Task: estimate the mBEEF result for KS3 in C2.
Answer: ΔEf -0.61 eV atom⁻¹

Task: estimate the PBEsol result for HfTa5C3Ge3 in P3m1, No. 156.
Answer: ΔEf 0.16 eV atom⁻¹

Task: estimate the BLYP result for intermetallic NbRh in P2/m, No. 10 (remark: doubtful: it includes the strain energy of another functional's geometry).
Answer: ΔEf -0.39 eV atom⁻¹

Task: estimate the r²SCAN result for intermetallic CaMg5ZnCu in C2/m, No. 12.
Answer: ΔEf -0.07 eV atom⁻¹

Q: What does LDA give for Pt3SSe2Te3 in P3m1 (remark: doubtful: it includes the strain energy of another functional's geometry)?
A: The ΔEf is -0.38 eV atom⁻¹.

Q: What does rSCAN give for iron titanium arsenide (FeTiAs) in P-62m, No. 189 (remark: doubtful: it relaxed to a cell whose proportions differ from the given one's by over 8%)?
A: The ΔEf is -0.34 eV atom⁻¹.

Q: What does LDA give for manganese nitride (Mn4N) in Pm-3m, No. 221 (remark: doubtful: it includes the strain energy of another functional's geometry)?
A: The ΔEf is -0.20 eV atom⁻¹.
Measurements on it find a formation enthalpy of -130.5 kJ/mol, or -0.27059 eV/atom (298 K, nonstoichiometric compound).

Q: What does BEEF-vdW give for Sc4Sb2GeP in P-3m1, No. 164?
A: The ΔEf is -0.96 eV atom⁻¹.

Q: What does HSE06 give for intermetallic TaW3Co8 in P-4m2, No. 115 (remark: doubtful: it includes the strain energy of another functional's geometry)?
A: The ΔEf is 0.06 eV atom⁻¹.

Q: What does PET-OMat-S (machine-learned potential) give for scandium manganese titanium silicide (ScMnTiSi2) in C2/m, No. 12?
A: The ΔEf is -0.64 eV atom⁻¹.

Q: What does BLYP give for lanthanum aluminum germanide (La2Al2Ge) in Cmcm, No. 63 (remark: doubtful: it includes the strain energy of another functional's geometry)?
A: The ΔEf is -0.66 eV atom⁻¹.

Task: estimate the r2SCAN+SOC result for Ag3TlGa2Se6 in I-4 (remark: doubtful: it includes the strain energy of another functional's geometry).
Answer: ΔEf -0.44 eV atom⁻¹

Q: What does SCAN+rVV10 give for CCl3F3Si in C2/m, No. 12 (remark: doubtful: it includes the strain energy of another functional's geometry)?
A: The ΔEf is -1.58 eV atom⁻¹.

Q: What does r²SCAN give for barium hafnium selenide (Ba4Hf3Se10) in I4/mmm, No. 139?
A: The ΔEf is -1.93 eV atom⁻¹.

Q: What does r²SCAN give for Nb4Si2BC in P312, No. 149?
A: The ΔEf is -0.63 eV atom⁻¹.

Q: What does rVV10 give for C2N2Te3 in Pnma, No. 62?
A: The ΔEf is 0.45 eV atom⁻¹.

Task: estimate the RPA@PBEsol result for intermetallic Fe2Co2Al in R-3m, No. 166 (remark: doubtful: it includes the strain energy of another functional's geometry).
Answer: ΔEf -0.22 eV atom⁻¹

Q: What does PET-MAD-S 1.6 (machine-learned potential) give for Rb2AsSiH in P21/m?
A: The ΔEf is -0.35 eV atom⁻¹.

Q: What does LDA give for VSb3Se8 in R-3m, No. 166 (remark: doubtful: it includes the strain energy of another functional's geometry)?
A: The ΔEf is -0.28 eV atom⁻¹.

Q: What does PBEsol give for lead zirconium titanium oxide (PbZrTi2O7) in P2_1/m, No. 11 (remark: doubtful: two programs disagree under PBEsol)?
A: The ΔEf is -2.90 eV atom⁻¹.

Q: What does PBEsol give for MgYPd5AsP in P4mm, No. 99?
A: The ΔEf is -0.83 eV atom⁻¹.

Q: What does revTPSS give for Sc2RuNi in P4/mmm (remark: doubtful: it includes the strain energy of another functional's geometry)?
A: The ΔEf is -0.52 eV atom⁻¹.

Q: What does HSE06 give for AgPbSBr in P4/nmm (remark: doubtful: it includes the strain energy of another functional's geometry)?
A: The ΔEf is -0.28 eV atom⁻¹.

Task: estimate the r2SCAN-L result for Co3Au7 in C2/m (remark: doubtful: it includes the strain energy of another functional's geometry).
Answer: ΔEf 0.24 eV atom⁻¹